Computed values

Compound	Symmetry	System	Method	Remark	Result
Zn5Ga16Si3As24	P2	-	r²SCAN	-	bulk modulus 72 GPa
Y2Pd	I4/mmm	(107) surface	r²SCAN	-	surface energy 1.0 J/m²
Cs4Li3AlAs2Te2	Pccm	(010) surface	band alignment in G0W0 (on r2SCAN's bands)	-	ionisation energy by G0W0 2.61 eV; electron affinity by G0W0 at the most stable face -0.24 eV
Y2ZnSe4	Cmcm	-	r2SCAN+rVV10	-	magnetic moment 0.0 μB per atom
Ba$_2$Sc$_3$Sn$_2$O$_2$	I4/mmm, no. 139	(105) surface plane	r²SCAN	-	work function 2.6 eV
IrF3	Im-3	-	r2SCAN+rVV10	-	magnetic moment 0.0 μB per atom
Sr$_3$Ga$_2$O$_6$	I4/mmm, no. 139	-	r²SCAN	-	density 5.53 g/cm³; energy above competing phases 16 meV/atom; cohesive energy 5.20 eV/atom
Sc3Zr4CuSi5AsS5	Cmcm	(010) surface, slab: large	r²SCAN	-	adsorption energy of H by r2SCAN 0.15 eV; adsorption energy of CO by r2SCAN -0.70 eV; adsorption energy of H less that of CO by r2SCAN 0.85 eV
Mo$_2$SiSe$_4$S$_2$	Pc, no. 7	-	r²SCAN	-	density 4.42 g/cm³; energy above competing phases 21 meV/atom; cohesive energy 4.28 eV/atom
M-fergusonite SmNbO$_4$	-	-	r²SCAN	-	bulk modulus 140 GPa
Cu$_2$W$_4$O$_{13}$	P$\bar{1}$, no. 2	-	r²SCAN	-	formation energy -2.0 eV per atom
Mo3B2	P4/mbm	slab: large	r²SCAN	-	adsorption energy of O by r2SCAN -1.62 eV
Mg$_2$ZnN$_2$	P6$_3$/mmc, no. 194	(10$\bar{1}$0) surface plane	r²SCAN	-	adsorption energy of whole CH4 in r2SCAN -0.15 eV
Pb4Zr9N6	R-3m	-	r²SCAN	-	volume 17 Å³ per atom
TmTaO4	P2/c	-	HSE	4f moments left out	magnetic moment 0.0 μB per atom
TlGa2(BO3)3	Cc	-	r²SCAN	-	electronic permittivity by r2SCAN 3.76